Q: What does DFT (r2SCAN) give for an Au dopant on a Pd site (Au_{Pd}) (next to 3 Pb and 6 Yb) in PbPdYb (P-62m) (dopant: Au, 16.7%)?
A: The mean dopant–neighbour distance over the 9 closest atoms is 3.062 Å.

Task: estimate the DFT (r2SCAN) result for an Y dopant on a Ba site (Y_{Ba}) in SrBa2TeO6 (R-3) (1/8 substitution) (remark: doubtful: the result may have an error that comes from the set-up or the analysis).
Answer: mean dopant–neighbour distance over the 9 closest atoms 2.720 Å

Q: What does DFT (r2SCAN) give for an Y dopant on a Sr site (Y_{Sr}) (9-fold site) in Nb3Sr4O10 (I4/mmm) (1/8 substitution) (remark: doubtful: the cell, or its vacuum, may be too small for this result)?
A: The mean dopant–neighbour distance over the 9 closest atoms is 2.652 Å.

Q: What does DFT (PBEsol) give for an In dopant on a Ga site (In_{Ga}) (site 1 of 2) in GaMg2 (P31c) (1/18 substitution)?
A: The mean dopant–neighbour distance over the 9 closest atoms is 2.916 Å.